1. ordered CdS0.4Se0.6 (space group I-4m2), neutral Cd monovacancy (next to 4 S), supercell size: 30 atoms, reference: pure elements: DFT (PBEsol) defect formation energy 4.0 eV
2. Al1 Ga4 In1 Sb6 (space group Pm), neutral Ga monovacancy (site 3 of 4), supercell size: 24 atoms, reference: pure elements: vdW-DF (remark: doubtful: it includes the strain energy of another functional's geometry) defect formation energy 1.4 eV
3. Cd1 O2 Sn1 (space group Pm), neutral Cd monovacancy (site 3 of 3), supercell size: 24 atoms, reference: pure elements: vdW-DF2 defect formation energy 1.9 eV
4. Fr3Cu3As2 (space group R-3m), neutral As vacancy, 32-atom cell, from the pure elements: DFT (r2SCAN) defect formation energy 3.0 eV
5. Ru3 Si2 Ta2 (space group R3m), neutral Si monovacancy (11-fold site), supercell size: 28 atoms, reference: pure elements: DFT (PBEsol) defect formation energy 5.1 eV
6. ordered Ga0.4Al0.6P0.6Sb0.4 (space group Imm2), neutral Ga antisite on the P site (next to 4 Al), supercell size: 30 atoms, reference: pure elements: hybrid DFT (HSE06) (remark: doubtful: it includes the strain energy of another functional's geometry) defect formation energy 3.2 eV
7. In1 Ni3 S2 Sn1 (space group R-3m), neutral Sn antisite on the In site, supercell size: 28 atoms, reference: pure elements: optB88-vdW (remark: doubtful: it includes the strain energy of another functional's geometry) defect formation energy 0.2 eV
8. C1 Cr1 Ti1 (space group R3m), neutral Cr monovacancy, supercell size: 36 atoms, reference: pure elements: r2SCAN+rVV10 defect formation energy 2.0 eV
9. Bi2 Sr6 Zn1 (space group P31m), neutral Sr monovacancy (4-fold site), supercell size: 27 atoms, reference: pure elements: optB88-vdW defect formation energy 0.6 eV
10. Pt6 Sc1 Y5 (space group C2/m), neutral Pt monovacancy (next to 6 Pt, 1 Sc and 7 Y), supercell size: 24 atoms, reference: pure elements: vdW-DF-C09 (remark: doubtful: it includes the strain energy of another functional's geometry) defect formation energy 2.5 eV
11. ScPtPd6 (space group P4/mmm), neutral Pt vacancy, 32-atom cell, from the pure elements: PET-OMat-S (machine-learned potential) defect formation energy 1.2 eV
12. Au4 In2 Sb1 (space group P21/m), neutral interstitial In, supercell size: 28 atoms, reference: pure elements: DFT-LDA (remark: doubtful: it includes the strain energy of another functional's geometry) defect formation energy 0.1 eV
13. Ag1 Cl6 Co1 Rb2 (space group Fm-3m), neutral Ag antisite on the Rb site, supercell size: 40 atoms, reference: pure elements: PET-OMat-S (machine-learned potential) defect formation energy 3.8 eV
14. Co1 Mn2 V3 (space group P4/mmm), neutral Mn monovacancy, supercell size: 24 atoms, reference: pure elements: MACE-MPA-0 (machine-learned potential) defect formation energy 2.7 eV
15. In2 Rh1 S4 (space group Imma), neutral interstitial In, supercell size: 28 atoms, reference: pure elements: hybrid DFT (HSE06) (remark: doubtful: it includes the strain energy of another functional's geometry) defect formation energy 0.7 eV
16. Au1 Pd1 Sc2 (space group P4/mmm), neutral Pd monovacancy, supercell size: 32 atoms, reference: pure elements: DFT (PBEsol) defect formation energy 2.2 eV